DFT results

Crystal  Symmetry  Method  Formation energy [eV/atom]
Sc4Pt3Zn  R-3m  r²SCAN  -1.10
Sn2I3Cl  C2/m  r2SCAN+rVV10  -0.67
tetragonal Ag12Au3Sn  P4/mmm, #123  r²SCAN  -0.03
orthorhombic TiWMn  Cmcm, #63  r²SCAN  -0.04